When Mg2AgGaSe4 (magnesium silver gallium selenide) [#121] is calculated with mBEEF, the calculated band gap is 2.16 eV.
We ran DFT-HSE06 on the neutral V_Ba defect (8-fold site) in NaBa2Ni3O6 (sodium barium nickel oxide) [#69] (24-atom host supercell, chemical potentials taken from the elemental phases) (remark: doubtful: it includes the strain energy of another functional's geometry) and found that its formation energy is 8.01 eV.
When the neutral F_i defect in Ag2HgSe2 (silver mercury selenide) [#12] (periodic cell with 35 atoms) is calculated with DFT-PBEsol, the calculated widest gap near the Fermi level is 0.316 eV and the calculated gap between filled and empty levels is 0.000 eV.
When Mn3Fe9CoNi2 intermetallic [#8] is calculated with DFT-r2SCAN, the density of states within about 0.4 eV of the Fermi level is 0.719 states/eV per atom, the spin polarisation near the Fermi level is -55.92 % and the largest spin moment on one atom is 3.491 μB.
When the Co_Hf defect in cubic hafnium(IV) nitride (1/12 substitution) is calculated with PBEsol+SOC (remark: doubtful), the net spin moment of the cell is 0.177 μB, the largest spin moment on one atom is 0.076 μB and the largest orbital moment on one atom, in size is 0.006 μB.
We ran BEEF-vdW on a neutral Ca vacancy (16-fold site) in Ca3Ni6Cu2Al [C2/m] (36-atom cell) and found that its density of states within about 0.4 eV of the Fermi level is 0.671 states/eV per atom.
When Ta5S8 (tantalum sulfide) [#12] is calculated with rev-vdW-DF2, the formation energy is -1.21 eV/atom.
When the Hg_Al defect (site 3 of 3) in Sc2InAl3N6 (scandium indium aluminum nitride) [#25] (1/12 substitution) is calculated with DFT-r2SCAN, the substitution energy is 7.29 eV.
We ran DFT-r2SCAN on Fe11Si (iron silicide) [#65] and found that its calculated band gap is 0.00 eV.
When the I_Se defect in TaMo3S6Se2 [#187] (1/8 substitution) is calculated with HSE12, the density of states within about 0.4 eV of the Fermi level is 0.096 states/eV per atom.
We ran optB88-vdW on CrGaAl2 [I4/mmm] and found that its density of states within about 0.4 eV of the Fermi level is 0.381 states/eV per atom and its largest spin moment on one atom is 1.761 μB.
We ran DFT-HSE06 on the neutral V_N defect (next to 1 Mo and 3 Nb) in Nb2MoAl3N6 (niobium molybdenum aluminum nitride) [#156] (periodic cell with 48 atoms) (remark: doubtful: the cells may differ in a second way, such as a distortion that only some of them made, so their differences needn't come from the stated change) and found that its density of states within about 0.4 eV of the Fermi level is 0.216 states/eV per atom.
When the (100) surface of KH2NiPO5 [Pmn21] (5.5 Å film) is calculated with DFT-PBEsol, the surface energy is 0.43 J/m2.
When the (100) surface of CaScTaIr2 [I-4m2] (4.3 Å film) is calculated with DFT-r2SCAN, the surface energy is 1.54 J/m2.
We ran AM05 on the Se_P defect in Ni8In2P (nickel indium phosphide) [#123] (1/4 substitution) and found that its density of states within about 0.4 eV of the Fermi level is 0.835 states/eV per atom.
We ran HSEsol on a (0001) slab of MoZn3 intermetallic [#194] (11.1 Å thick) (remark: doubtful: it includes the strain energy of another functional's geometry) and found that its surface energy is 2.12 J/m2.
When V2PtNi8 intermetallic [#12] is calculated with SevenNet-l3i5 (machine-learned potential) (remark: without LO-TO splitting), the highest zone-center phonon is 265 cm-1.
When Co3Cu4 intermetallic [#166] is calculated with rMS-RPBEl (remark: doubtful: it includes the strain energy of another functional's geometry), the formation energy is 0.08 eV/atom.
When the neutral Te_Se defect (site 2 of 3) in Cd6Se5Te [#25] (24-atom host supercell, chemical potentials taken from the elemental phases) is calculated with SevenNet-0+D3(BJ) (machine-learned potential), the formation energy is 0.49 eV.
When ZrPtZn2 [F-43m] is calculated with DFT-HSE06, the calculated band gap is 0.00 eV.
When a neutral Pt vacancy (site 1 of 5) in La2Pt8P [Cm] (33-atom cell, from the pure elements) is calculated with DFT-PBEsol, the formation energy is 1.66 eV.
When Ga4Se3S2 [#12] is calculated with DFT-r2SCAN, the formation energy is -0.52 eV/atom.
We ran r²SCAN+D3(BJ) on Ag2Se3STa2O14 [#6] and found that its energy of mixing from AgSe2TaO7 and AgS2TaO7 in the Cmcm structure is 1.236 meV/atom.
We ran HSE12 on the neutral Zn_Zr defect in ZrMoZn4 intermetallic [#216] (periodic cell with 24 atoms) and found that its density of states within about 0.4 eV of the Fermi level is 0.421 states/eV per atom.